Simulation summary

Formula	Space group	Case	Theory	Result	experiment
VNbSiN	R3m	at 3 GPa	r2SCAN meta-GGA	density of states within about 0.2 eV of the Fermi level 0.902 states/eV per atom; mean Fermi velocity 3.064 10⁵ m/s	-
Pt	Fm-3m	-	GGA-PBEsol	density of states within about 0.2 eV of the Fermi level 1.786 states/eV per atom; mean Fermi velocity 4.308 10⁵ m/s; shear modulus (Hill average) 68.43 GPa; Young's modulus (Hill average) 190.3 GPa; elastic constant C11 361.6 GPa; elastic constant C12 255.4 GPa	shear modulus = 61 GPa (polycrystal, 291 K, pure, cast), Young's modulus = 173 GPa (293 K, 99.9% Pt), C11 = 347 GPa (fcc), C12 = 251 GPa (cubic, single crystal, 298 K)